| Compound | Space group | System | Theory | Remark | Result |
|---|---|---|---|---|---|
| NiAu4 | #139 | - | PBEsol | - | formation energy 0.03 eV/atom |
| 2H-BaNiO3 | P63/mmc | -1% biaxial strain in the (11-20) plane | PET-OMAD-S+D3(BJ) (machine-learned potential) | - | energy relative to the unstrained cell 1.667 meV/atom; mean in-plane stress, positive in tension -2.192 GPa |
| Ru2Co2Al7 | #12 | - | PBEsol+DMFT | - | calculated band gap 0.00 eV |
| CuAlSTe | #40 | - | MS0 | doubtful: it includes the strain energy of another functional's geometry | energy relative to the I212121 order 42.94 meV/atom |
| NbPt2Se6 | #12 | - | r2SCAN+D3(BJ) | - | reflectance at 589 nm 42.34 %; refractive index at 589 nm 3.869; extinction coefficient at 589 nm 1.770; refractive index at 193 nm 1.855; extinction coefficient at 193 nm 1.676 |
| KScBi2O6 | #146 | R3 order with 25% unlike pairs | RPA@r2SCAN | - | energy relative to the R3 order with 100% unlike pairs -44.60 meV/atom |
| LiZnGe | #194 | - | HSE06 | - | bulk modulus 53 GPa |
| C2Cl3N | #14 | at 1.5 GPa | r2SCAN+D3(BJ) | - | volume 18.6 Å³/atom |
| Ba4Rh2AuZn | #187 | - | SevenNet-0 (machine-learned potential) | - | formation energy -0.43 eV/atom |
| NaBi2TaO6 | #146 | R3 order with 50% unlike pairs | HSE06 | - | volume 14.3 Å³/atom |
| Co2IrNi3Ga2 | #115 | - | PBEsol | - | density of states within about 0.2 eV of the Fermi level 0.832 states/eV per atom; spin polarisation near the Fermi level -43.68 %; largest spin moment on one atom 1.438 μB; magnetocrystalline anisotropy per volume (positive for an easy axis) -1.184 MJ/m³; orbital moment of the most magnetic element 0.091 μB; shear modulus (Hill average) 86.66 GPa |
| Ag2CdSnS4 | #40 | - | SevenNet-l3i5 (machine-learned potential) | without LO-TO splitting | highest zone-center phonon 327 cm-1 |
| Ti4FeCu3 | P4/mmm | - | SevenNet-0 (machine-learned potential) | doubtful: it relaxed to a cell whose proportions differ from the given one's by over 8% | volume 14.2 Å³/atom |
| Hf2MnFeIr2Al2 | #115 | - | rVV10 | - | density of states within about 0.2 eV of the Fermi level 0.666 states/eV per atom; spin polarisation near the Fermi level -85.26 %; shear modulus (Hill average) 84.57 GPa; Young's modulus (Hill average) 221.3 GPa; elastic constant C11 315.6 GPa; elastic constant C12 115.7 GPa |
| K2Ti4O9 | #12 | at 12 GPa | PBEsol | doubtful | hole mass (harmonic mean over directions) 4.294 m_e |
| SrZrO3 | #63 | +1.8% shear strain between [100] and [001] | PBEsol | - | electron effective mass 0.60 m_e |